{"formula": "a-InZnO (In:Zn = 1:5)", "case": "O atom (bonded to 2 In and 1 Zn; 3.94 Å from the defect) at interstitial H (charge -1; as a hydroxyl; nearest metals Zn at 2.4 Å, Zn at 2.4 Å, In at 2.6 Å, Zn at 2.7 Å and In at 2.9 Å)", "xc": "DFT-r2SCAN", "remark": "such values missed their lab check; a learned potential made the glass; it may ionize in a larger cell; metals trap two of the electrons, and in HSE06 such forms are almost never as stable as charge +1", "¹⁷O QCC (C_Q) [MHz]": 4.66, "quadrupolar asymmetry parameter ηQ": 0.57}
{"formula": "2H-aluminum nitride", "case": "complex of a Mg-for-Al substitution and a Ga-for-Al substitution, charge 0, spin 1/2, about Cs symmetry, nucleus: N with 3 Al at 1.84 to 1.88 Å and 1 Mg at 1.99 Å, 3.31 Å from the atom with the most spin, mean of 2 alike", "xc": "DFT-HSE06", "remark": "the sign means little, as η is near 1", "quadrupolar coupling constant CQ for nitrogen-14 [MHz]": 0.52, "electric field gradient asymmetry parameter": 0.95}
{"formula": "wurtzite gallium(III) nitride", "sg": "P6_3mc", "case": "complex of a Mn-for-Ga substitution and a Ca-for-Ga substitution, charge 0, spin 3/2, about Cs symmetry, nucleus: Ga with 4 N at 1.89 to 2.03 Å, 3.3 Å from the atom with the most spin, mean of 2 alike", "xc": "DFT-HSE06", "⁶⁹Ga quadrupolar coupling constant CQ [MHz]": 20.1, "electric field gradient asymmetry parameter": 0.59, "Voronoi atomic spin population ρ [electrons]": 0.009, "local s-channel spin population (PAW-sphere projection) [electrons]": 0.004, "PAW-sphere p spin population of the atom [electrons]": 0.006}
{"formula": "bare θ-TaN(0001), ending in Ta", "case": "C atom (in C2H5O; bonded to 3 H and C) of reacted EtOH (split into C2H5O (on Ta) and H (on Ta)), coverage 1.12 per nm²", "xc": "r2SCAN ΔSCF on r2SCAN+rVV10 geometries", "remark": "its lab check passed, but had no case like this; the surface is metastable, as it has a lower form; other products may be lower", "BE(C 1s) relative to the Fermi edge with single-line experimental calibration [eV]": 284.92}
{"formula": "a-InGaO (In:Ga = 1:1)", "case": "O atom (bonded to 1 In and 2 Ga; 3.92 Å from the defect) at an O vacancy holding one H (charge -1; as H on metal; the missing O was bonded to 1 In and 3 Ga; nearest metals In at 1.5 Å, Ga at 1.7 Å, Ga at 2.1 Å, Ga at 2.7 Å and Ga at 3.0 Å)", "xc": "DFT-r2SCAN", "remark": "such values missed their lab check; a learned potential made the glass; metals trap two of the electrons, and in HSE06 such forms are almost never as stable as charge +1; includes a lasting rearrangement of the glass; the sign means little, as η is near 1", "¹⁷O QCC (C_Q) [MHz]": 4.30, "quadrupolar asymmetry parameter ηQ": 0.96}
{"formula": "RhSi", "sg": "Pnma", "case": "Sc on Si's site", "xc": "optB86b-vdW on r2SCAN geometries", "remark": "not checked against measurements", "dissolution energy of Sc with elemental bulk Sc and Si as reference states [eV]": 0.75}
{"formula": "SiHCl3 adsorbed on Ru/Si-terminated CsCl-type RuSi(110) precovered with 3.1 PF3 per nm²", "case": "0.97 nm² cell", "xc": "optB88-vdW//rev-vdW-DF2", "remark": "the same calculation in rev-vdW-DF2 missed its lab check on clean surfaces", "adsorption energy E_ads (negative = bound) [eV]": -0.62}
{"formula": "bond scission of adsorbed SiHF that gives SiF* and H* on iridium (100)", "xc": "harmonic transition-state theory on r2SCAN+rVV10//rev-vdW-DF2", "remark": "the same calculation in rev-vdW-DF2 missed its lab check on barriers; the saddle is mainly another motion than the bond's breaking", "log10(kf/s⁻¹) at 200 °C": 12.4, "log10(kf/s⁻¹) at 300 °C": 12.4, "log10(kf/s⁻¹) at 400 °C": 12.4, "base-10 logarithm of the per-site reverse rate constant in s⁻¹ at 300 °C and unit coverages": -3.8}
{"formula": "α-cristobalite SiO2(101) with 4.9 single silanols per nm²", "case": "band of the O-H stretch of weakly hydrogen-bonded OH bonded to Si (one mode per cell) at the reacting site before the step O-MoCl4* + H2S → O-MoCl3(SH)* + HCl (earlier: MoCl5 binds at O-H and loses Cl as HCl), 1.6 nm² cell", "xc": "r2SCAN+rVV10", "remark": "such values missed their lab check in r2SCAN+rVV10; rough for a hydrogen-bonded group", "anharmonic wavenumber estimated from a Morse potential [cm⁻¹]": 3497}
{"formula": "VC", "sg": "Fm-3m", "case": "B trapped at a vacancy of C, B next to 6 V, including the vacancy's formation, B taken from α-rhombohedral B, removed C referred to the pure element", "xc": "RPBE on rescaled r2SCAN geometries", "remark": "not checked against measurements; run without spin, though r2SCAN would give the crystal moments", "heat of solution without zero-point correction [eV]": 0.15}
{"formula": "amorphous In-Ga-Zn oxide (In:Ga:Zn = 5:1:6)", "case": "O atom (neighbours Zn at 1.92 Å (which has 4 O), Zn at 1.96 Å (4 O), Zn at 2.08 Å (3 O), In at 2.16 Å (6 O); 2.92 Å from the defect) at an O vacancy holding one H (charge -1; as H on metal; the missing O was bonded to 1 In, 1 Ga and 2 Zn; nearest metals Ga at 1.5 Å, Zn at 1.9 Å, In at 2.0 Å, Zn at 2.7 Å and Zn at 2.8 Å)", "xc": "HSE06 on r2SCAN geometries", "remark": "such values missed their lab check; a learned potential made the glass; it may ionize in a larger cell; metals trap two of the electrons, and in HSE06 such forms are almost never as stable as charge +1", "¹⁷O QCC (C_Q) [MHz]": -1.98, "quadrupolar asymmetry parameter ηQ": 0.73}
{"formula": "bare (110) face of GaAs", "case": "Cl atom (bonded to Al, and to Ga of the surface) of intact adsorbed AlMe2Cl, coverage 0.74 per nm²", "xc": "r2SCAN+rVV10", "bond length d(Cl-Al) [Å]": 2.29, "distance from adsorbate Cl to the bonded surface Ga atom [Å]": 2.45, "Δz above the uppermost heavy atom of the adsorbate-free surface [Å]": 1.5}
{"formula": "H2O* → OH* + H* on Rh(111) already carrying 11.9 × 10¹⁴ F adatoms/cm²", "case": "1.01 nm² cell", "xc": "rev-vdW-DF2", "r(O···H) of the scissile bond in the transition structure [Å]": 1.69, "rigid-slab imaginary frequency at the first-order saddle point, given as a positive number [cm⁻¹]": 768, "Bader charge on the adsorbate in the transition state (net) [e]": -0.08, "E_ZPE(TS) − E_ZPE(IS) [eV]": -0.22}
{"formula": "bare diamond(100), with symmetric dimers (2×1)", "case": "intact adsorbed pyridine, coverage 0.99 per nm²", "xc": "r2SCAN on r2SCAN+rVV10 geometries", "adsorbate-induced vacuum level shift relative to the adsorbate-free surface [eV]": -0.51}
{"formula": "c-silicon", "case": "interstitial Mg, charge +1, spin 1/2, about Td symmetry, nucleus: Si with 4 Si at 2.36 to 2.43 Å and 1 Mg at 2.78 Å, 2.78 Å from the atom with the most spin, mean of 6 alike", "xc": "DD-PBE0 on HSE06 geometries", "remark": "probably depends on the cell's size; sensitive to the k-mesh", "Voronoi atomic spin population ρ [electrons]": 0.009}
{"formula": "a-InGaZnO (In:Ga:Zn = 2:1:3)", "case": "In atom (neighbours O at 2.07, 2.14, 2.17 and 2.23 Å; H at 1.97 Å; nearest metal Zn at 3.22 Å; 1.97 Å from the defect) at an O vacancy holding one H (charge +1; as H on metal; the missing O was bonded to 2 In and 1 Ga; nearest metals In at 2.1 Å, In at 2.3 Å, Ga at 2.7 Å, Zn at 3.0 Å and Ga at 3.2 Å)", "xc": "HSE06 on r2SCAN geometries", "remark": "such values missed their lab check, which had only other elements; a learned potential made the glass; includes a lasting rearrangement of the glass", "indium-115 quadrupolar coupling C_Q [MHz]": 236, "quadrupolar asymmetry parameter ηQ": 0.18}
{"formula": "C_i near the Al2O3/4H-SiC(0001) interface", "case": "2.8 Å into the amorphous Al2O3 from interface 1, the Si face, (0001), of 4H-SiC against Al2O3, bonded to 1 Al + 2 O at charge +2, bonded to 2 Al + 1 H + 1 O at charge -2", "xc": "DFT-HSE06", "remark": "one site in one model; its rebonding leaves an atom further out short of a bond; the defect moves or rebonds away from this site", "spin-only total magnetic moment of the supercell, charge state -1 [μB]": 1, "closest-neighbor bond length of the C atom, to H, charge state -1 [Å]": 1.107, "IAO-based partial atomic charge on C at total charge -1 [e]": -0.64, "maximum on-site spin moment from Hirshfeld partitioning, on Si, charge state -1 [μB]": 0.53}
{"formula": "rhombohedral bismuth(III) selenide", "sg": "R-3m", "case": "C-for-Se substitution, on the 6c site with 3 Bi neighbours at a mean 2.85 Å", "xc": "DD-RSH-CAM", "remark": "this charge state isn't settled", "r_min(C–Bi), charge state q = -1 [Å]": 2.31, "displacement of C from the lattice site in charge state -1 [Å]": 0.68, "r_min(C–Bi), charge state q = -2 [Å]": 2.22, "displacement of C from the lattice site in charge state -2 [Å]": 0.55}
{"formula": "single Nb adatom at a densely packed step edge of Ni(100)", "xc": "RPBE", "remark": "the adatom is metastable, as it's lower once it enters or rearranges the surface", "adatom energy at the step bottom relative to the terrace [eV]": -0.539}
{"formula": "ordered Mg0.25Zn0.75Se", "sg": "P-43m", "case": "Li-for-Mg substitution, an ordered alloy", "xc": "DFT-r2SCAN", "number of unpaired electrons in the 0 charge state": 1, "number of unpaired electrons in the -1 charge state": 0.0}
{"formula": "the gas-phase dissociative electron attachment e⁻ + MgCp(OSiMe3) → Mg(OSiMe3) + Cp⁻", "xc": "B2GP-PLYP-D3(BJ)//ωB97X-D3(BJ)", "remark": "not checked against measurements", "0 K thermochemical limit for the reaction [eV]": 1.72}
{"formula": "zinc-blende CdTe", "sg": "F-43m", "case": "Zr on Cd's site", "xc": "DD-RSH-CAM", "zero-phonon line (ZPL) for electron capture at q = +2 [eV]": 1.01, "Franck–Condon shift for electron capture at charge +2 [eV]": 0.22, "average phonon energy for electron capture in charge state +2 [meV]": 17, "Huang–Rhys factor (lower bound) for electron capture in the +2 charge state": 12.7, "classical barrier for nonradiative electron capture in the +2 charge state [eV]": 0.73, "luminescence peak if a centre of charge +2 captures an electron radiatively [eV]": 0.80}
{"formula": "m-zirconium dioxide", "case": "complex of a La-for-Zr substitution and a Cl-for-O substitution, charge -1, spin 1/2, on the O site with 3 Zr at a mean 2.09 Å, about C1 symmetry, nucleus: O with 4 Zr at 2.13 to 2.30 Å, 3.76 Å from the atom with the most spin", "xc": "DFT-HSE06", "¹⁷O A-tensor eigenvalue of smallest magnitude [MHz]": 1.42, "principal component of A(¹⁷O) with the second-largest magnitude [MHz]": 1.56, "oxygen-17 hyperfine interaction tensor eigenvalue farthest from zero [MHz]": -5.03, "core spin-polarisation contribution to A_iso(¹⁷O) [MHz]": 1.39}
{"formula": "Zn-alloyed rock-salt CaO containing 2 Zn in place of Ca per 16 formula units", "case": "one quasi-random cell, stress-free, space group Fmm2, pseudocubic axes a ≤ b ≤ c", "xc": "DFT-PBEsol", "remark": "not checked against measurements", "unit-cell edge length a [Å]": 4.702, "unit-cell edge length b [Å]": 4.710, "lattice parameter c [Å]": 4.710, "Vf.u. [Å³]": 26.08, "maximum absolute deviation of the lattice angles α, β, γ from 90° [degrees]": 0.1}
{"formula": "the gas-phase ion-pair formation e⁻ + La(NCO)3 → La(NCO)2⁺ + NCO⁻ + e⁻", "xc": "CCSD(T)//ωB97X-D3(BJ)", "remark": "not checked against measurements", "0 K thermochemical limit for the reaction [eV]": 7.41}
{"formula": "Pca2₁ Hf0.5Zr0.5O2 with 6.25% Er on cation sites, compensated by vacancies on 1.56% of O sites", "case": "clamped to the polar phase's (001) plane at 0% biaxial strain, in its own lowest orientation, one quasi-random Hf15Zr15Er2O63 cell", "xc": "r2SCAN+rVV10", "remark": "not checked against measurements", "energy relative to the polar orthorhombic Pca2_1 film [meV per formula unit]": 0.0}
{"formula": "amorphous Ta2O5 with 4.7 × 10¹⁴ OH groups/cm²", "case": "reaction O-H* + O-Hf(C5H5)(NMe2)2* → (O)2Hf(C5H5)(NMe2)* + HNMe2 (later ligand exchange; following O-H* + HfCp(NMe2)3 → O-Hf(C5H5)(NMe2)2* + HNMe2; the grafted Hf is bonded to one O of the surface), 1.27 nm² cell", "xc": "rev-vdW-DF2//r2SCAN+rVV10", "remark": "r2SCAN+rVV10 missed its lab check on barriers; a lower path may exist; one patch of a glass that a learned potential made; the starting surface has a lower form", "activation energy Ea [eV]": 0.05, "backward activation energy from the adsorbed product complex [eV]": 0.78, "effective activation barrier E_eff (maximum height of any state above any preceding state, desorption included) [eV]": 0.98}
{"formula": "zinc-blende ZnSe", "case": "Zn vacancy, in its lowest form at each charge", "xc": "DFT-HSE06", "remark": "it may have changed its form; a charge isn't stable at this strain; not checked against measurements", "E_f(ε) − E_f(0) for charge state q = -1 with EF at the VBM, biaxial strain ε = -2% in the (001) plane, most favorable orientation [meV]": -180}
{"formula": "COOH on O/Ru(10-15) at an O precoverage of 8.9 atoms/nm²", "case": "1.35 nm² cell", "xc": "r2SCAN+rVV10//rev-vdW-DF2", "remark": "the same calculation in rev-vdW-DF2 missed its lab check on clean surfaces; the search may have missed a lower arrangement of the layer", "formation energy w.r.t. H2O(g) + CH4(g) + H2(g) [eV]": 1.59, "coverage-induced change in adsorption energy from the clean surface (positive if weaker) [eV]": 0.72}
{"formula": "alpha-quartz GeO2", "sg": "P3121", "case": "N on O's site next to interstitial H, charge 0, C1 symmetry, local vibrational mode: the 2nd highest of 3, a bend or wag of H across its bond to N", "xc": "PBEsol at r2SCAN's lattice", "harmonic frequency [cm⁻¹]": 1190}
{"formula": "breakdown of CH3OH* into CH3* and OH* on an Mo(321) surface carrying a preadsorbed Cl layer of 7.2 atoms per nm²", "case": "1.11 nm² cell", "xc": "rev-vdW-DF2", "r(C···O) of the scissile bond in the transition structure [Å]": 2.08, "rigid-slab imaginary frequency at the first-order saddle point, given as a positive number [cm⁻¹]": 420, "Bader charge on the adsorbate in the transition state (net) [e]": -0.27, "E_ZPE(TS) − E_ZPE(IS) [eV]": -0.13}
{"formula": "antipolar Pbca-Hf0.5Zr0.5O2 with 3.12% of the host cations replaced by zinc and 1.56% of the oxygen sites left vacant to compensate", "case": "clamped to the polar phase's (111) plane at -2% biaxial strain, in its own lowest orientation, one quasi-random Zr16Hf15ZnO63 cell", "xc": "r2SCAN+rVV10", "average Bader charge per Zn atom [e]": 1.37, "average Bader charge per Hf atom [e]": 2.72, "average Bader charge per Zr atom [e]": 2.69, "average Bader charge per O atom [e]": -1.35}